Calculated properties

Crystal & Space group & Case & Theory & Remark & Result \\
\hline
C$_{14}$H$_4$O$_{12}$ & #2 & - & SG4 & doubtful & electron effective mass 4.63 m0 \\
Zn3STe2 & C222 & P2 order & HSE06 hybrid DFT & - & computed VBM–CBM gap 1.20 eV \\
MoPd$_4$ & #87 & (001) biaxial strain, ε = +3% & vdW-DF3-opt2 & - & N(E) within ~0.2 eV of E$_F$ 0.808 states/eV per atom \\
C20H10N4O2 & P-1 & at 3 GPa & M08-SO & - & computed direct band gap 4.033 eV \\
RaMgAsH & P3m1 & - & DD-RSH-CAM & - & computed VBM–CBM gap 2.64 eV \\
Na$_4$HgP$_2$ & #166 & uniaxial strain ∥ [0001]: +1.5%, transverse dimensions constant & DFT (PBEsol) & doubtful & average high-frequency dielectric constant 6.077; zero-frequency electronic refractive index (directional average) 2.465 \\
Ba$_2$ZrBiO$_6$ & #14 & - & r2SCAN meta-GGA & doubtful & atomic volume 15.8 Å3/atom \\
IrAu$_7$ & #225 & - & DFT (PBEsol) & - & ΔE$_f$ 0.18 eV per atom \\
EuLaPd$_2$As$_2$ & #164 & - & PBEsol+SOC & - & magnetic moment per atom 1.10 μB per atom \\
magnesium germanium nitride (MgGeN$_2$) & #8 & - & PBEsol+D3 & - & electron effective mass 0.22 m0 \\
tantalum diarsenide (TaAs$_2$) & #12 & under uniaxial strain of +1.5% in the [010] direction & r2SCAN meta-GGA & - & atomic volume 18.3 Å3/atom \\
NbAuMg & #194 & - & PBEsol+DMFT & - & computed VBM–CBM gap 0.00 eV \\
Co$_3$Ge$_2$ & #166 & - & BLYP & - & N(E) within ~0.2 eV of E$_F$ 1.045 states/eV per atom; spin polarization near the Fermi level -39.33 %; highest spin moment of any atom 0.291 Bohr magnetons \\
CsKP$_3$ & #69 & - & r2SCAN meta-GGA & - & density 2.691 g cm⁻³; average distance from each atom to its closest neighbor 2.701 Å; lattice constant a 8.594 Å; b 9.634 Å; c lattice constant 15.80 Å; mean P-site bond distance (CN = 2) 2.149 Å \\
W$_2$MoSiC$_4$ & #156 & P3m1 ordering, 30% unlike pairs & DFT-LDA & doubtful: it includes the strain energy of another functional's geometry & energy relative to the P3m1 ordering with 20% unlike pairs -0.012 meV atom⁻¹ \\
Sr2CuSb2O8 & C2/m & - & r2SCAN meta-GGA & - & density 4.557 g cm⁻³; average distance from each atom to its closest neighbor 1.967 Å; lattice constant a 12.34 Å; b 5.441 Å; c lattice constant 7.267 Å; angle between the a and c axes of the conventional cell 114.3 degrees \\